Simulation summary

| Crystal | Space group | System | Method | Remark | Result |
|---|---|---|---|---|---|
| PbI2 | P3m1 | sheet, 4 layers | MGGAC | - | EA 3.5 eV |
| monoclinic Bi<sub>4</sub>Se<sub>4</sub>ICl<sub>3</sub> | Pm, no. 6 | - | WC | doubtful: it includes the strain energy of another functional's geometry | mixing energy relative to BiSeI and BiSeCl in the Pnma structure 11.72 meV atom⁻¹ |
| intermetallic Sc<sub>2</sub>HfCu | - | film, in (110) orientation,, about 9 Å thick (on the ordered crystal's own axes), with Mn for the outermost Cu | HISS | - | magnetic moment per atom 0.3 Bohr magnetons per atom |
| orthorhombic Ga<sub>5</sub>P<sub>3</sub>Sb<sub>2</sub> | Imm2, no. 44 | Sn<sub>P</sub> defect (site 1 of 2), 1 in 9 | PBEsol | - | density of electronic states g(E) within roughly 0.4 eV on either side of the Fermi level 0.160 states/eV per atom |